{"compound": "ordered Ge0.6Si0.4", "space_group": "I-4m2, no. 119", "system": "point defect Bi_Si (site 1 of 2), 1 in 20", "method": "HSE", "calculated largest Eg near the Fermi energy [eV]": 0.896, "calculated occupied-unoccupied gap [eV]": 0.000, "experimental value": "Ge0.6Si0.4 (alloy, amorphous): optical gap = 1.53 eV (film, hydrogenated (about 10 at.% H), E04 gap (absorption 10^4 cm-1), photothermal deflection spectroscopy)"}
{"compound": "Pt3Cu2Al10", "space_group": "I4/mmm", "system": "neutral Al vacancy (next to 6 Al, 2 Cu and 2 Pt), 30-atom cell", "method": "r2SCAN-L", "DOS within ~0.4 eV of EF [states/eV per atom]": 0.373}
{"compound": "C14 Laves phase KNa2(10-10) slab", "system": "12.7 Å film", "method": "HSE", "calculated bandgap [eV]": 0.00}
{"compound": "tungstenite (WS2)", "space_group": "P63/mmc, no. 194", "system": "point defect Mn_W, 1 in 8", "method": "HSE06+D3(BJ)", "net spin magnetization integrated over the cell [Bohr magnetons]": 1, "max. atomic spin moment ms [Bohr magnetons]": 2.670}
{"compound": "La2HfO5", "space_group": "Cmcm, no. 63", "system": "point defect Vac_Hf[0], 48-atom cell, from the pure elements", "method": "GGA-PBEsol", "defect formation enthalpy ΔHf [eV]": 17.06}
{"compound": "trirutile NiTa2O6(100) slab", "system": "4.7 Å film", "method": "GGA-PBEsol", "max. atomic spin moment ms [Bohr magnetons]": 1.526}
{"compound": "RuPt8", "space_group": "I4/mmm, no. 139", "method": "r²SCAN", "V/N [Å³ per atom]": 15.1}
{"compound": "Ba2RhPdGa", "space_group": "P4/nmm, no. 129", "method": "r²SCAN", "remark": "doubtful", "DOS within ~0.2 eV of EF [states/eV per atom]": 0.387}